At the MACE-MPA-0+D3(BJ) (machine-learned potential) level, CsSnClBr₂ (P4/mmm) shows a volume per atom of 37.3 Å^3/atom. According to PBEsol, Ta₂NbW₂C₅ (C2/m) (uniaxial strain ∥ [001]: -1.5%) has a volume per atom of 10.6 Å^3/atom. At the HSE06@PBE level, SrSnZr₂O₆ (P4/mmm) shows a calculated lowest direct bandgap of 4.170 eV. According to PBE, AuSbAsBr (P3m1) (at 2 gigapascals) has a density of states within about 0.4 eV of the Fermi energy of 0.466 states/eV per atom. According to PBE, Ga3P2As (P3m1) has a Voigt–Reuss–Hill shear modulus of 47.41 GPa, a VRH Young's modulus of 116.2 GPa, a second-order elastic constant C11 of 141.0 GPa, a second-order elastic constant C12 of 38.89 GPa and a second-order elastic constant C13 of 30.88 GPa. At the Stillinger-Weber (force field) level, Hg₅S₄Se (R3m) shows a volume per atom of 25.7 Å^3/atom. At the Vashishta (force field) level, wurtzite InP (P63mc) (-2% biaxial strain in the (0001) plane) shows a lowest optical-branch frequency at the BZ center (negative for an imaginary mode) of 74.45 cm-1. At the PBE level, TiNi2Au (Fm-3m) shows a volume per atom of 13.7 Å^3/atom.